Relaxed structures from a DFT study of the reaction MoOCl4* → MoCl4* + O* on Si-terminated tetragonal MoSi2(112) precovered with 3.2 N(CH3)2 per nm²

They can include metastable forms and reference structures, such as a clean host or a free molecule. Learned potentials proposed many of the starting structures, and made any amorphous part.

A slab (C8H24Mo24N4Si60), relaxed in rev-vdW-DF2 with the first 48 atoms held:
120
Lattice="12.8556 0 0 -3.222 9.6417 0 0 0 25" pbc="T T F"
Si 3.178 3.18 6
Si 9.606 3.18 6
Si -0.039 6.394 6
Si 6.389 6.394 6
Si 3.172 9.608 6
Si 9.6 9.608 6
Si 5.609 2.397 6.673
Si 12.036 2.397 6.673
Si 2.392 5.611 6.673
Si 8.82 5.611 6.673
Si -0.825 8.825 6.673
Si 5.603 8.825 6.673
Mo 1.581 1.583 7.321
Mo 8.009 1.583 7.321
Mo 4.793 4.797 7.321
Mo 11.22 4.797 7.321
Mo 1.576 8.011 7.321
Mo 8.004 8.011 7.321
Si 3.982 0.769 7.968
Si 10.41 0.769 7.968
Si 0.765 3.983 7.968
Si 7.193 3.983 7.968
Si 3.977 7.197 7.968
Si 10.404 7.197 7.968
Si 3.196 3.199 8.641
Si 9.624 3.199 8.641
Si -0.02 6.413 8.641
Si 6.407 6.413 8.641
Si 3.191 9.627 8.641
Si 9.619 9.627 8.641
Mo 5.597 2.385 9.289
Mo 12.024 2.385 9.289
Mo 2.38 5.599 9.289
Mo 8.808 5.599 9.289
Mo -0.836 8.813 9.289
Mo 5.591 8.813 9.289
Si 1.57 1.571 9.937
Si 7.997 1.571 9.937
Si 4.781 4.785 9.937
Si 11.209 4.785 9.937
Si 1.564 7.999 9.937
Si 7.992 7.999 9.937
Si 4 0.787 10.609
Si 10.428 0.787 10.609
Si 0.784 4.001 10.609
Si 7.212 4.001 10.609
Si 3.995 7.215 10.609
Si 10.423 7.215 10.609
Mo 9.621 9.62 11.247
Mo 3.202 3.19 11.259
Mo 9.612 3.199 11.252
Mo -0.023 6.411 11.258
Mo 6.415 6.404 11.252
Mo 3.182 9.63 11.26
Si 5.607 2.409 11.843
Si -0.822 8.833 11.84
Si 12.04 2.409 11.864
Si 2.391 5.621 11.872
Si 8.828 5.611 11.86
Si 5.604 8.835 11.874
Si 1.574 1.573 12.744
Si 8.03 1.559 12.739
Si 4.791 4.794 12.736
Si 1.589 7.996 12.736
Si 8.019 8 12.737
Si 11.215 4.775 12.787
Mo 10.451 0.797 13.129
Mo 0.793 3.997 13.124
Mo 4.009 7.218 13.12
Mo 4.021 0.808 13.18
Mo 7.233 4.024 13.179
Mo 10.436 7.221 13.156
Si 9.637 3.126 13.841
Si 3.171 3.158 13.839
Si 6.392 6.361 13.823
Si 9.606 9.587 13.83
Si 0.01 6.323 13.852
Si 3.225 9.522 13.865
Si 5.83 2.287 14.285
Si -0.692 8.746 14.282
Si -0.616 2.333 14.485
Si 2.657 5.492 14.486
Si 9.011 5.549 14.498
Si 5.931 8.684 14.48
N -0.631 2.35 16.22
N 2.633 5.602 16.229
N 8.96 5.565 16.236
H 1.924 7.588 16.169
N 5.837 8.733 16.227
H 8.612 1.148 16.25
H 0.153 4.3 16.317
H 11.374 0.428 16.445
H 7.758 3.843 16.394
H 10.118 7.314 16.374
H 3.337 3.649 16.588
H 6.322 6.71 16.553
C 8.426 0.242 16.848
H 7.325 0.111 16.937
C 2.034 6.754 16.881
C -0.328 3.555 16.968
C 8.308 4.544 17.038
C 9.635 6.576 17.03
C 5.775 7.531 17.041
C 11.717 1.276 17.054
C 3.091 4.57 17.139
H 4.736 7.194 17.218
H 1.028 6.514 17.287
H -1.248 4.004 17.395
H 9.048 3.971 17.632
H 10.861 1.624 17.664
H 4 4.889 17.686
H 7.589 4.997 17.747
H 10.412 6.124 17.679
H 2.658 7.107 17.722
H 8.917 7.108 17.684
H 12.501 0.92 17.75
H 0.352 3.327 17.809
H 8.831 0.405 17.863
H 2.318 4.323 17.889
H 6.249 7.717 18.022
